Calculated properties

Q: What does r2SCAN give for a silicon substitutional on vanadium (Si_V) in Sr3MgV2O9 [P-3m1] (sublattice concentration 1/6)?
A: The a is 5.453 Å, the c is 6.690 Å, the mean dopant–neighbour distance over the 6 closest atoms is 1.805 Å and the relative change in volume per atom is -0.868 %.

Q: What does r2SCAN give for Ti5Pt3 [P63/mcm]?
A: The a is 7.793 Å and the c is 4.963 Å.

Q: What does r2SCAN give for a germanium substitutional on vanadium (Ge_V) in tetragonal scheelite bismuth orthovanadate (sublattice concentration 1/4)?
A: The a is 5.105 Å, the c is 11.53 Å, the mean dopant–neighbour distance over the 4 closest atoms is 1.777 Å and the relative change in volume per atom is -1.421 %.

Q: What does PBEsol give for a slab model of the (100) surface of Pt4In (parent-cubic {310} orientation, with a thickness of about 9 Å)?
A: The a is 4.033 Å, the cell parameter along the b axis is 6.267 Å, the ⟨dNN⟩ is 2.687 Å and the thickness t measured between outermost atomic centres is 8.170 Å.